## PuO2(SO4) in P2_1/c
r2SCAN+rVV10 results
bulk modulus: 26 GPa

## Mg8Hg2AlMoTe12 in P1
r2SCAN+rVV10 results
density: 4.68 g/cm³
energy above competing phases: 150 meV/atom
cohesive energy: 2.97 eV/atom

## NiZr2Te4 in C2/m
r²SCAN results
formation energy: -0.92 eV/atom

## Hf3CrC3 in Cm
r²SCAN results
largest atomic moment: 2.09 μB
magnetisation: 0.25 T
size of the spin polarisation at Fermi level: 75 %
lead of parallel spins over the best other order: 39 meV per magnetic atom